First-principles data

Task: estimate the scalar-relativistic r2SCAN result for a pair of neutral O and Rb atoms in vacuum (lowest-energy electronic state found).
Answer: energy gap between the two lowest electronic configurations found at 0.25 Å 0.45 eV and energy gap between the two lowest electronic configurations found at 2 Å 0.69 eV

Task: estimate the DFT-r2SCAN result for an O atom (neighbours Zn at 1.95 Å (which has 3 O), Zn at 1.99 Å (4 O), In at 2.07 Å (4 O); 2.84 Å from the defect) at an O vacancy holding one H (charge +1; as H on metal; the missing O was bonded to 1 In, 1 Ga and 2 Zn; nearest metals Zn at 2.0 Å, Zn at 2.0 Å, Ga at 2.2 Å, In at 2.9 Å and Zn at 3.1 Å) in amorphous mixed oxide of indium, gallium and zinc in the atomic proportions 2:1:2 (remark: not checked against measurements; a learned potential made the glass; includes a lasting rearrangement of the glass; without the cell's charged background, about 0.2 eV higher per unit of positive charge; with the core hole its sign may differ).
Answer: initial-state chemical shift of the O 1s binding energy from its mean in the defect-free film 0.58 eV and initial-state contribution to the O 1s binding energy shift, referenced to the same atom with no defect present 0.58 eV

Task: estimate the ωB97M-V without VV10//ωB97X-D3(BJ) result for gaseous CuCp(thf) (name: (cyclopentadienyl)(tetrahydrofuran)copper).
Answer: μ 5.54 D

Task: estimate the PBE0-D3(BJ) result for gaseous InCl3(OH2).
Answer: shortest center-to-ligand In-Cl distance 2.304 Å, r_max(In–Cl), central atom to ligand 2.326 Å, coordination bond length In-O, central atom to ligand 2.297 Å, IAO charge on the central In 1.01 e and q(In) of the central atom from Bader analysis 1.70 e

Task: estimate the transition-state theory on rev-vdW-DF2//r2SCAN+rVV10 result for the reaction MoO2Cl2 → MoO2Cl* + Cl* on Ru(0001)-(1×1)-H with H in fcc sites (1.01 nm² supercell, gas pressure 10 Pa) (remark: this method missed its lab check on sticking probabilities; a lower path may exist; another reaction may be faster).
Answer: Arrhenius activation energy Ea with the adsorbed state as initial state, T = 250 °C 1.01 eV, log k (base 10, k in s⁻¹) for the surface reaction from the adsorbed state at 250 °C 2.4, log10(k_−1/s⁻¹) for the reverse step at 250 °C 5.8 and log10 of forward reaction events per site per second at 250 °C, disregarding the reverse reaction -7.1

Task: estimate the transition-state theory on rev-vdW-DF2//r2SCAN+rVV10 result for the reaction SiH3* → SiH2* + H* (decomposition of an adsorbed fragment; the group's H moves to a surface Si atom that is three or more bonds from its site, and its Si atom bonds to a surface Ge atom that is two bonds from its site) at the two atoms of one dimer (Si-SiH3 and Si-H) on otherwise clean Si(001)-2×1 with one Ge atom in the nearest like top site not bonded to the site (cell cross-section 2.36 nm² parallel to the surface) (remark: r2SCAN+rVV10 missed its lab check on barriers; a spin crossing wasn't calculated; a structure isn't fully relaxed).
Answer: log10 of the rate constant in s⁻¹ at 400 °C 5.4, log10 of the rate constant in s⁻¹ at 600 °C 7.0, log10 of the rate constant in s⁻¹ at 800 °C 8.1 and log10 of the rate constant in s⁻¹ at 1000 °C 8.8

Q: What does optB88-vdW//rev-vdW-DF2 give for the reaction Ir(Me-amd)* + H* → Ir* + HMe-amd* on Al/Ir-terminated IrAl(110) (HMe-amd: N,N'-dimethylacetamidine, Me-amd: N,N'-dimethylacetamidinate) (remark: the same calculation in rev-vdW-DF2 missed its lab check)?
A: The activation energy Ea (reference: reactants adsorbed separately) is 1.24 eV.

Task: estimate the rev-vdW-DF2 result for an ordered monolayer of the thiol C11H24S (R-SH → RS* + ½ H2, R = undecyl) on bare Cu(100) (4.51 molecules per nm², 2 per cell) (remark: this kind of calculation missed its lab check; without the metal adatoms that real thiolates bind).
Answer: monolayer thickness d between the uppermost atoms of the uncoated substrate and of the molecules, neglecting H 13.5 Å

Task: estimate the DFT-r2SCAN result for interstitial Ti in TiSi2 (Fddd) (with a the shortest axis and c the longest) (remark: a host atom left its site as it relaxed).
Answer: defect relaxation volume (192-site supercell) 23.2 Å^3, nearest defect atom–Si distance 2.41 Å and Bader charge on the Ti point-defect atom 0.92 e

Task: estimate the HSE06 ΔSCF on r2SCAN+rVV10 geometries result for a C atom (in C3H9Si; bonded to 3 H and Si; one of 3 alike) of the adsorbed product of the step SiMe3(NMe2) → SiMe3* + NMe2* on bare alpha-Al2O3 (0001) (surface coverage 0.73 nm⁻²) (remark: not checked against measurements; the product may have lower forms).
Answer: C 1s core-level shift relative to C bonded to 3 H and one Si in gas-phase SiMe3(NMe2) -1.55 eV

Q: What does ωB97M-V//r2SCAN+rVV10 give for CH4 on C-type (bixbyite) In2O3(111) after fluorination to 3.4 bridging F per square nanometre (molecular adsorbate, areal density 0.56 nm⁻²) (remark: not checked against measurements)?
A: The adsorption energy, negative when adsorption is favourable is -0.31 eV.

Q: What does HSE06 on r2SCAN geometries give for a Ga atom (neighbours O at 1.83, 1.86, 1.86 and 1.86 Å; nearest metal In at 2.99 Å; 4.88 Å from the defect) at an O vacancy (charge +1; the missing O was bonded to 2 In and 1 Ga; nearest metals In at 1.8 Å, Ga at 2.0 Å, Zn at 3.0 Å, In at 3.1 Å and Ga at 3.4 Å) in amorphous InGaZnO4 of low density (4.75 g/cm³) (remark: not checked against measurements; a learned potential made the glass; this method's Ga and In couplings were 30 to 70% too small in two measured radicals; the isotropic part lacks core polarization; this form is never the stable one in HSE06)?
A: The ⁶⁹Ga Fermi-contact hyperfine constant is 23.6 MHz, the principal hyperfine parameter Aii(⁶⁹Ga), smallest by absolute value is 21.6 MHz, the intermediate-magnitude principal value of the ⁶⁹Ga hyperfine tensor is 21.9 MHz and the principal value of A(⁶⁹Ga) with the largest magnitude is 27.1 MHz.

Q: What does HISS give for self-trapped holes (a peroxide at charge +2) in amorphous In-Ga-Zn oxide (In:Ga:Zn = 4:1:1) (on atoms within a few Å of an O site at the top of the valence band, originally bonded to Zn at 1.92 Å, Zn at 1.92 Å, In at 2.04 Å) (remark: a learned potential made the glass; not checked against measurements, and a related check on crystals missed; a single hole may be bound too weakly; one site in one model; includes a lasting rearrangement of the glass)?
A: The effective Hubbard correlation energy U of the defect is -0.78 eV.

Task: estimate the PBEsol on rescaled r2SCAN geometries result for interstitial H in TiB2 (P6/mmm) (most stable site, H next to 1 B and 3 Ti, H taken from H2 gas) (remark: not checked against measurements).
Answer: E_sol (no ZPE) 1.24 eV and solution energy including r2SCAN zero-point energy 1.36 eV

Q: What does scalar-relativistic r2SCAN give for a pair of neutral Rb and Bi atoms in vacuum (lowest-energy electronic state found)?
A: The energy gap between the two lowest electronic configurations found at 2.8 Å is 0.19 eV and the energy gap between the two lowest electronic configurations found at 3 Å is 0.06 eV.

Task: estimate the r2SCAN+rVV10 result for the reaction H(g) + H* → H2(g) (abstraction by a radical) at a surface Si atom on unrelaxed (coherent) Si0.75Ge0.25(001)-(2×1) layer with the in-plane lattice of Si, −1.0% strain, H-terminated surface (cell cross-section 2.36 nm² parallel to the surface) (remark: this method missed its lab check on barriers; no saddle was found; one random arrangement of the alloy).
Answer: energy barrier measured from the start of the path 0.00 eV